Simulation summary

We ran r2SCAN on a (10-11) surface slab of Al (aluminum) (around 11 angstroms thick, outermost aluminum swapped out for cobalt) and found that its D(E) averaged from about 0.2 eV below to about 0.2 eV above EF is 0.434 states/eV per atom. We ran SevenNet-l3i5 (machine-learned potential) on TiV3O8 (No. 71) and found that its mean atomic volume is 10.4 Å3/atom. We ran LDA on a neutral N_{C} center (site 1 of 2) in Zr5C4N (No. 71) (supercell size: 30 atoms) and found that its D(E) averaged from about 0.4 eV below to about 0.4 eV above EF is 0.188 states/eV per atom. When a P_{N} center in NaNCO (No. 160) (1 out of 8) is calculated with PBEsol, the unit cell dimension a is 3.697 Å, the c-axis lattice parameter is 15.21 Å, the mean distance between the dopant and the closest atom is 1.591 Å and the volumetric strain based on volume per atom is 6.076 %. When Fe4NiPt3 (No. 139) is calculated with MACE-MPA-0 (machine-learned potential), the mean atomic volume is 13.5 Å3/atom. When a (100) slab of Pd4AgSn (No. 12) (slab thickness = 4.2 Å) is calculated with HSE06, the computed VBM–CBM gap is 0.00 eV. We ran SCAN+rVV10 on a Be_{B} center in Li2AlBS4 (No. 82) (1 out of 8) (remark: doubtful: the moment doesn't fit the electron count, so bands are partly filled on this k-mesh) and found that its computed largest Eg near the Fermi energy is 3.412 eV and its computed E_LUMO − E_HOMO is 0.000 eV. We ran PBEsol on a Co_{Bi} center in Bi2Se3O10 (No. 15) (1 out of 4) and found that its M_tot per cell is 4 μB and its highest spin magnetic moment among all atomic sites is 2.752 μB. We ran GAM on the (100) surface of TlCuBiCl6 (C2) (10.4 Å film) (remark: doubtful: the gap is so narrow that the bands may be crossed or inverted) and found that its computed VBM–CBM gap is 0.10 eV. We ran HSE06 on an O_{F} center in Fr2NaTlF6 (No. 225) (with 16.7% oxygen) and found that its computed largest Eg near the Fermi energy is 3.146 eV, its computed E_LUMO − E_HOMO is 0.255 eV, its M_tot per cell is 1 μB and its highest spin magnetic moment among all atomic sites is 0.803 μB. We ran r2SCAN on ordered Hf0.5Ti1.5MoC2N (No. 5) and found that its mass density is 7.841 g/cm³, its average distance from each atom to its closest neighbor is 2.121 Å, its unit cell dimension a is 5.300 Å, its unit-cell edge length b is 9.391 Å, its c-axis lattice parameter is 5.297 Å and its β (conventional cell) is 108.6 degrees. We ran PBEsol+SOC on PrTiGe (No. 129) and found that its computed VBM–CBM gap is 0.00 eV.